r²SCAN+rVV10 predicts that BaSn2S3 (Cm) has a net magnetic moment μ of 0.00 μB/atom.
r²SCAN+U predicts that TlMnF4·H2O (C2/c) has a net magnetic moment μ of 0.00 μB/atom.
r²SCAN+rVV10 predicts that AsNa (P2₁2₁2₁, orthorhombic) has a net magnetic moment μ of 0.00 μB/atom.
HSE06+D3 gives LiTlS (Pnma) a net magnetic moment μ of 0.00 μB/atom.
r2SCAN predicts that CFe₈ (I4/mmm, tetragonal) has a net magnetic moment μ of 2.24 μB/atom.
r²SCAN+rVV10 gives Ga₂GeSb₂Te₅ (P3̄m1, trigonal) a net magnetic moment μ of 0.00 μB/atom.
PBE gives Rh6Bi2As3 (P-6m2) a net magnetic moment μ of 0.00 μB/atom.
r2SCAN predicts that CdPtZr₆ (Pm3̄, cubic) has a net magnetic moment μ of 0.00 μB/atom.